Computed values

| Crystal | Symmetry | Case | experiment | Functional | Remark | Result |
|---|---|---|---|---|---|---|
| cubic Zr$_{3}$WN$_{6}$ | I2$_{1}$3 | - | - | HSE06 | - | calculated minimum direct band gap 1.96 eV |
| tetragonal MgCdSi$_{2}$P$_{4}$ | I-4 | - | - | r²SCAN | - | modulus of rigidity 40 GPa; elastic modulus (E) 104 GPa |
| BaZrSi3O9 | P-6c2 | - | refractive index = 1.679 (bazirite, at 589 nm, in the basal plane, natural mineral) | r2SCAN, of the electrons alone, at long wavelengths | - | n$_{max}$ − n$_{min}$ 0.009; refractive index 1.690 |
| cubic V$_{3}$H$_{4}$ | Fd-3m | - | - | r²SCAN | - | density ρ 4.88 g/cm3; formation energy ΔE$_{cp}$ relative to the most competing phases 93 meV per atom; E$_{coh}$ per atom 3.52 eV/atom; N(E$_{F}$) 0.43 per eV per atom |
| SrAg3F6 | P21/c | - | - | HSE06 | - | calculated band gap E$_{g}$ 1.63 eV |
| tetragonal ScHfN$_{2}$ | P4/mmm | - | - | r²SCAN | - | modulus of rigidity 191 GPa; elastic modulus (E) 457 GPa |
| orthorhombic Au$_{4}$HgIn$_{3}$ | Pmm2 | - | - | r2SCAN+rVV10 | - | V/N 20.6 Å³ per atom |
| cubic Cr$_{4}$SiSe$_{8}$ | F-43m | - | - | r2SCAN+U | - | modulus of rigidity 29 GPa; elastic modulus (E) 74 GPa |
| Zr6Ge2O | P4/mnc | (100) surface | - | r²SCAN | - | work function 3.07 eV |
| pyrochlore indium germanate | - | - | In2Ge2O7 (C2/m): band gap = 4.43 eV | HSE06 | - | calculated band gap E$_{g}$ 3.15 eV |
| monoclinic Cu$_{8}$Fe$_{2}$O$_{5}$(PO$_{4}$)$_{4}$ | C2/m | - | - | r2SCAN+U | - | ΔH$_{f}$ -1.64 eV/atom |
| triclinic Y$_{2}$MoO$_{3}$(SeO$_{3}$)$_{3}$ | P-1 | - | - | r2SCAN+rVV10, averaged at 300 K | - | average hole effective mass 4.82 mₑ |
| wurtzite-derived magnesium germanium nitride | - | - | - | phonons at Γ and the response to a field (r2SCAN+rVV10) | - | relative permittivity ε$_{r}$ (static, AMSET input) 8.6; effective polar phonon energy 94 meV |
| NdZrH4 | I41/amd | - | - | r²SCAN | 4f moments left out | net spin moment 0.00 μB per atom |
| Li8Au | I4/mmm | - | - | the Boltzmann equation for a metal (on r2SCAN's electron-phonon coupling, with PBEsol's spin-orbit correction) | - | electronic mean free path ℓ at room temperature from r²SCAN, with any spin–orbit coupling correction included 7.9 nm; intrinsic (phonon-limited) resistivity ρ at room temperature 20.96 micro-ohm cm; 300 K resistivity of 8-nm-wide square nanowires from r2SCAN, corrected for spin-orbit interaction where applicable 32.0 micro-ohm cm; r2SCAN Drude scattering time τ of electrons at room temperature, including any SOC correction 10.1 fs; resistivity along the most resistive direction divided by that along the least resistive (r²SCAN, any spin-orbit correction included) 1.09; phonon-limited resistivity at room temperature along the most conductive direction (r2SCAN, with any spin-orbit correction) 19.85 micro-ohm cm |
| NiAs-type TiSb | P63/mmc | (11-23) surface | - | r2SCAN+rVV10 | - | surface formation energy 1.39 J/m^2 |
| rhombohedral Zn$_{4}$TeSe$_{3}$ | R3m | - | - | r²SCAN | - | lattice contribution to the thermal conductivity along a at room temperature (Boltzmann transport, r2SCAN functional) 12.49 W/m·K; component of the lattice thermal conductivity tensor along b at room temperature (DFT-r2SCAN, BTE) 12.49 W/m·K; r2SCAN BTE lattice thermal conductivity along c at room temperature 9.85 W/m·K; phonon mean free path at 50% cumulative lattice thermal conductivity at room temperature (BTE, r2SCAN) 109.0 nm; isotopically pure average lattice thermal conductivity at room temperature (r2SCAN, BTE) 12.14 W/m·K; r2SCAN four-phonon scattering fraction for heat-carrying modes at room temperature 15.6 % |
| tetragonal La$_{2}$Pt$_{8}$As | P4/mmm | - | - | r²SCAN | - | density ρ 15.76 g/cm3; formation energy ΔE$_{cp}$ relative to the most competing phases 306 meV per atom; E$_{coh}$ per atom 5.74 eV/atom; N(E$_{F}$) 0.18 per eV per atom |
| tetragonal La$_{2}$IrO$_{6}$ | P4$_{2}$/mnm | - | - | r²SCAN | - | density ρ 6.79 g/cm3; formation energy ΔE$_{cp}$ relative to the most competing phases 130 meV per atom; E$_{coh}$ per atom 5.89 eV/atom |
| orthorhombic Li$_{3}$Cd$_{2}$In$_{3}$ | Immm | - | - | r²SCAN | - | V/N 20.5 Å³ per atom |
| trigonal KGaPH | P3m1 | - | - | HSE06 | - | ΔH$_{f}$ -0.45 eV/atom |
| trigonal Ta$_{3}$W$_{2}$Mo$_{4}$ | P-3m1 | - | - | r2SCAN+rVV10 | - | modulus of rigidity 116 GPa; elastic modulus (E) 303 GPa |
| rhombohedral HfZr$_{2}$Co$_{9}$ | R-3m | - | - | r²SCAN | - | largest atom-resolved magnetic moment 1.64 μ_B; saturation magnetization 0.80 T; modulus of the electron spin polarization P(E$_{F}$) 47 %; magnetic energy difference ΔE = E$_{other}$ − E$_{FM}$ (lowest-energy other order) 32 meV per magnetic atom |
| monoclinic Y$_{4}$Cu$_{2}$Cd$_{3}$ | P2/m | - | - | r²SCAN | - | phonon-limited resistivity at room temperature along the most conductive direction (r2SCAN, with any spin-orbit correction) 36.63 micro-ohm cm |
| orthorhombic GaSI | Pca2$_{1}$ | - | - | r2SCAN+rVV10 | - | modulus of rigidity 13 GPa; elastic modulus (E) 30 GPa |
| orthorhombic BaSrAuN | Cmcm | - | - | r²SCAN | - | net spin moment 0.00 μB per atom |
| Cu2Nb8O21 | C2/m | - | - | r²SCAN | without LO-TO splitting | highest optical phonon frequency at Γ 906 cm^-1 |
| rhombohedral Al$_{4}$SnS$_{8}$ | R3m | - | - | HSEsol | - | static ε$_{r}$ 11.0 |
| monoclinic Zn$_{2}$MnTa$_{2}$O$_{8}$ | C2/c | - | - | HSE06 | - | calculated minimum direct band gap 4.09 eV |
| Bi2InTe4 | R-3m | - | - | optB86b-vdW | - | density ρ 7.45 g/cm3; formation energy ΔE$_{cp}$ relative to the most competing phases 14 meV per atom; N(E$_{F}$) 0.57 per eV per atom |
| Mg7Au2In | I4/mmm | (105) surface | - | r2SCAN+rVV10 | - | surface formation energy 0.97 J/m^2 |
| hexagonal CdTa$_{2}$N$_{3}$(10-11) surface | P6$_{3}$/mcm | - | - | r²SCAN | perhaps lowered by a distortion | surface formation energy 0.67 J/m^2 |